Simulation summary

When wurtzite GaN with Sc on 16.7% of the cation sites ((0001) film at +2% biaxial strain, one quasi-random Ga40Sc8N48 cell, uniform polarization reversal through the layered hexagonal structure) is calculated with LDA, the half of the polarisation reversal 2P_s along the c-axis is 119.5 μC/cm2.

We ran PBEsol on wurtzite GaN with Sc on 25% of the cation sites ((0001) film at -3% biaxial strain, one quasi-random Ga36Sc12N48 cell, uniform polarization reversal through the layered hexagonal structure) and found that its half of the polarisation reversal 2P_s along the c-axis is 135.6 μC/cm2.

When wurtzite-structure Al$_{0.75}$Sc$_{0.25}$N with 8.33% of its cation sites occupied by Ga ((0001) epitaxial film, biaxial strain of +3%, alloy modelled by one Al$_{32}$Sc$_{12}$Ga$_4$N$_{48}$ SQS, spatially uniform P reversal passing through hexagonal BN-like layers) is calculated with LDA, the half of the polarisation reversal 2P_s along the c-axis is 96.1 μC/cm2.

We ran LDA on wurtzite AlN with Sc on 41.7% of the cation sites, with the dopants confined to every second basal plane (stress-free, Al28Sc20N48 cell, uniform polarization reversal through the layered hexagonal structure) and found that its half of the polarisation reversal 2P_s along the c-axis is 109.1 μC/cm2.

When wurtzite AlN with Gd on 16.7% of the cation sites (stress-free, one quasi-random Al40Gd8N48 cell, uniform polarization reversal through the layered hexagonal structure) is calculated with LDA, the half of the polarisation reversal 2P_s along the c-axis is 121.9 μC/cm2.

When wurtzite AlN with Sc on 33.3% of the cation sites, with the dopants filling whole columns along c (stress-free, Al32Sc16N48 cell, uniform polarization reversal through the layered hexagonal structure) is calculated with PBEsol, the half of the polarisation reversal 2P_s along the c-axis is 109.2 μC/cm2.

We ran PBEsol on wurtzite-structure Al$_{0.83}$Sc$_{0.17}$N with 16.7% of its cation sites occupied by Y (0 GPa, one Al$_{32}$Sc$_8$Y$_8$N$_{48}$ quasirandom supercell, spatially uniform +P to −P switching through P6_3/mmc) and found that its half of the polarisation reversal 2P_s along the c-axis is 106.1 μC/cm2.

When wurtzite-structure Al$_{0.75}$Sc$_{0.25}$N with 16.7% of its cation sites occupied by Y ((0001) epitaxial film, biaxial strain of -2%, alloy modelled by one Al$_{28}$Sc$_{12}$Y$_8$N$_{48}$ SQS, spatially uniform P reversal passing through hexagonal BN-like layers) is calculated with r2SCAN+rVV10, the half of the polarisation reversal 2P_s along the c-axis is 112.9 μC/cm2, the mean anion displacement between the two polarization states, relative to the cations is 1.158 angstrom and the average effective charge carried by an anion during switching is -2.95 e.

When wurtzite AlN with Gd on 8.33% of the cation sites ((0001) film at +3% biaxial strain, one quasi-random Al44Gd4N48 cell, uniform polarization reversal through the layered hexagonal structure) is calculated with LDA, the half of the polarisation reversal 2P_s along the c-axis is 112.1 μC/cm2.

We ran r²SCAN on wurtzite ZnO with Mg on 16.7% of the cation sites ((0001) film at +3% biaxial strain, one quasi-random Zn40Mg8O48 cell, uniform polarization reversal through the layered hexagonal structure) and found that its half of the polarisation reversal 2P_s along the c-axis is 70.4 μC/cm2.

When wz-AlN (uniform switching path through layered-hexagonal, (0001) film, ε$_{biax}$ = -2%) is calculated with LDA, the half of the polarisation reversal 2P_s along the c-axis is 146.3 μC/cm2.

When wurtzite GaN with Sc on 50% of the cation sites ((0001) film at -3% biaxial strain, one quasi-random Ga24Sc24N48 cell, uniform polarization reversal through the layered hexagonal structure) is calculated with r2SCAN+rVV10, the half of the polarisation reversal 2P_s along the c-axis is 120.3 μC/cm2, the mean anion displacement between the two polarization states, relative to the cations is 1.273 angstrom and the average effective charge carried by an anion during switching is -2.93 e.